Computed values

gas-phase dissociative electron attachment e⁻ + PdH(acac) → Pd(acac) + H⁻, acac: acetylacetonato
functional: ωB97M-V//ωB97X-D3(BJ)
remark: not checked against measurements
thermochemical threshold energy at 0 K: 1.40 eV

electron-induced ion-pair dissociation of gaseous CF₃CH₂CHF₂ into CHF₂⁺ and CF₃CH₂⁻, parent molecule: 1,1,1,3,3-pentafluoropropane
functional: r2SCAN-D4//ωB97X-D3(BJ)
remark: not checked against measurements
thermochemical threshold energy at 0 K: 11.19 eV

gas-phase dissociative ionization e⁻ + InEt2(hmds) → InEt2 + hmds⁺ (rearranged) + 2 e⁻, hmds: bis(trimethylsilyl)amido
functional: B2GP-PLYP-D3(BJ)//ωB97X-D3(BJ)
remark: not checked against measurements
thermochemical threshold energy at 0 K: 9.35 eV

gas-phase ion-pair formation e⁻ + IrCp(OH2) → Ir(OH2)⁺ + Cp⁻ + e⁻
functional: B2GP-PLYP-D3(BJ)//ωB97X-D3(BJ)
remark: not checked against measurements; includes a large, rough spin-orbit shift; a ground state's spin is unsure
thermochemical threshold energy at 0 K: 9.09 eV

gas-phase electron-impact dissociative ionization e + CuCl(OH₂) → Cu(OH₂)⁺ + Cl + 2e
functional: r2SCAN-D4//ωB97X-D3(BJ)
remark: not checked against measurements
thermochemical threshold energy at 0 K: 11.36 eV

gas-phase dissociative ionization e⁻ + SiMe3Cl → SiMe2Cl⁺ + CH3 + 2 e⁻
functional: r2SCAN-D4//ωB97X-D3(BJ)
remark: not checked against measurements
thermochemical threshold energy at 0 K: 10.44 eV

electron-induced heterolytic cleavage of gas-phase AlBr into the Al cation and the Br anion
functional: ωB97M-V//ωB97X-D3(BJ)
remark: not checked against measurements
thermochemical threshold energy at 0 K: 6.96 eV

the gas-phase dissociative electron attachment e⁻ + HOBr → OH⁻ + Br
functional: ωB97M-V//ωB97X-D3(BJ)
remark: not checked against measurements
thermochemical threshold energy at 0 K: 0.32 eV

gas-phase dissociative electron attachment e⁻ + AsMe2Ph → AsMe2⁻ + Ph
functional: B2GP-PLYP-D3(BJ)//ωB97X-D3(BJ)
remark: not checked against measurements
thermochemical threshold energy at 0 K: 2.67 eV

gas-phase dissociative electron attachment e⁻ + MoCpCl(CO)2 → MoCp(CO)2⁻ + Cl
functional: PBE0-D3(BJ)//ωB97X-D3(BJ)
remark: not checked against measurements; a ground state's spin is unsure
thermochemical threshold energy at 0 K: 2.32 eV

the gas-phase dissociative ionization e⁻ + RuF3Cl → RuF3 + Cl⁺ + 2 e⁻
functional: PBE0-D3(BJ)//ωB97X-D3(BJ)
remark: not checked against measurements; a ground state's spin is unsure
thermochemical threshold energy at 0 K: 15.46 eV

gas-phase ion-pair formation e⁻ + Mg(NEt2)(OH) → Mg(NEt2)⁺ (rearranged) + OH⁻ + e⁻
functional: r2SCAN-D4//ωB97X-D3(BJ)
remark: not checked against measurements
thermochemical threshold energy at 0 K: 9.53 eV